compound, space group, functional, remark, result
Ba2As6O11, P1, r2SCAN + SOC, -, spin splitting ΔE_VB 0.00 meV; conduction-band spin splitting 8 meV
FePa2S6, P21/c, r2SCAN, -, conduction-band effective mass 6.30 m₀
Yb(SeO3)Cl, Pnma, r2SCAN, -, magnetization M 0.00 μ_B/atom
C12H11N3OS, P-1, r2SCAN+rVV10 shifted to the HSE06 gap, -, n(0) 1.91; ε_inf 3.63; refractive index at a wavelength of 589 nm 2.00; birefringence Δn at long wavelengths 0.540; birefringence value (Δn) at λ = 589 nm 0.699; Abbe's number 10
TlPb3Br7, C2/m, r2SCAN+rVV10, -, formation energy -0.99 eV/atom
La2MgNiO6, R-3, r2SCAN+U, -, electric field gradient V_zz at La 5.05 ×10²¹ V/m²; La-site field-gradient asymmetry parameter 0.00; unsigned quadrupole coupling constant (QCC) of La 25.1 MHz; highest NQR transition frequency for La 5.39 MHz; electric field gradient V_zz at Mg 0.22 ×10²¹ V/m²; Mg-site field-gradient asymmetry parameter 0.00
Hf3Zr3MnBi2, P-62m, r2SCAN, "metallic, and in good metals electrons carry most of the heat", B/G 1.88; longitudinal sound velocity v_L 4.11 km/s; S-wave velocity V_S 2.29 km/s; average elastic wave velocity v_m 2.55 km/s; θ_Debye 270 K; glass limit of κ_lat 0.61 W/mK
Y2Ni3Cu4, Fmmm, r2SCAN, -, "unscreened plasma frequency 3.49 eV; v_F,rms 3.22 ×10⁵ m/s; ρ_0λ product 14.0 ×10⁻¹⁶ Ω m²; minimum plasma energy ħω_p 3.02 eV; ω_p,max 3.80 eV; ρλ product along the best axis 11.9 ×10⁻¹⁶ Ω m²"
Zr2Be2Zn, Cmmm, r2SCAN, -, spectral extent of optical hyperbolicity 0.00 eV; average interband contribution to Im(ε) in the 800–2500 nm range 24
CuFe2S4, R3m, r2SCAN, -, conduction-band effective mass 2.70 m₀
TaCo4Pd, F-43m, r2SCAN, -, density of states at the Fermi level with spin-orbit coupling 1.03 per eV per atom
P2Te3O11, P21/c, r2SCAN, -, average atomic basin volume of phosphorus from Bader analysis 2.9 Å3; average atomic basin volume of tellurium from Bader analysis 16.4 Å3; average atomic basin volume of oxygen from Bader analysis 15.4 Å3
YAuOS, P2221, r2SCAN, -, stiffness matrix element C11 111 GPa; stiffness matrix element C12 43.1 GPa; stiffness matrix element C13 35.2 GPa; stiffness matrix element C22 191 GPa; stiffness matrix element C23 42.9 GPa; stiffness matrix element C33 111 GPa
BaNiP, Cmce, r2SCAN, -, DOS at E_F 0.033 per eV per atom
Rb2NaAgSe2, Ibam, r2SCAN+rVV10, -, average partial charge on rubidium by Bader partitioning 0.76 e; average partial charge on sodium by Bader partitioning 0.82 e; average partial charge on silver by Bader partitioning 0.20 e; average partial charge on selenium by Bader partitioning -1.27 e
YTe2, C2/m, r2SCAN+rVV10, -, R(450 nm) 37 %; R(550 nm) 37 %; R(633 nm) 37 %; R(650 nm) 37 %